Calculated properties

V2Al (I4/mmm) / DFT (PBEsol) / elastic Debye temperature 597.9 K
BiBaKI6 (P312, #149) / WC / elastic Debye temperature 69.04 K
Ba2Zn4AlGaGe2 (Amm2) / DFT (PBEsol) / elastic Debye temperature 301.8 K
Sn3AsO4F3 (R3, #146) / DFT (PBEsol) / elastic Debye temperature 194.2 K
KNaZnTe2 (I-4m2) / WC / elastic Debye temperature 133.5 K
InPdCa2 (P4/mmm, #123) / DFT (PBEsol) / elastic Debye temperature 234.0 K
BaBO3 (P1, #1) / r2SCAN meta-GGA / elastic Debye temperature 282.4 K
SnSiO4 (Pnc2) / DFT (PBEsol) / elastic Debye temperature 594.5 K